Calculated properties

[MACE-MPA-0 (machine-learned potential)] xifengite (Fe5Si3), Ni at the Fe position (Ni_Fe) (8-fold site), on 1 of 20 sublattice sites: energy of substitution = -0.06 eV
[r2SCAN+rVV10] tetragonal Cs2AlF5 in P4/mmm, tetragonal, Ga at the Al position (Ga_Al), on 1 of 4 sublattice sites: energy of substitution = 3.65 eV
[DFT (PBEsol)] cubic BaCuAs in P213, cubic, La at the Ba position (La_Ba), on 1 of 16 sublattice sites: energy of substitution = 0.28 eV
[DFT (r2SCAN)] tetragonal Pb3S2Se in P4/mmm, tetragonal, Sn at the Pb position (Sn_Pb) (next to 5 S and 1 Se), on 1 of 12 sublattice sites: energy of substitution = 0.47 eV
[hybrid DFT (HSE06)] orthorhombic Rh4CuAl3 in Pmmm, orthorhombic, Li at the Cu position (Li_Cu), on 1 of 4 sublattice sites: energy of substitution = -0.65 eV
[SG4] Mg2CdZn2O5 in Imm2, Hg substituting for Zn (site 1 of 2), 1 in 10 (remark: doubtful: it includes the strain energy of another functional's geometry): energy of substitution = 2.47 eV
[SevenNet-l3i5+D3(BJ) (machine-learned potential)] rhombohedral Ga4Al3Sb7 in R3, rhombohedral, Zn at the Ga position (Zn_Ga) (site 2 of 2), on 1 of 8 sublattice sites: energy of substitution = 0.06 eV
[MACE-MPA-0 (machine-learned potential)] H-phase Ti2AlC, N at the C position (N_C), on 1 of 8 sublattice sites: energy of substitution = -1.82 eV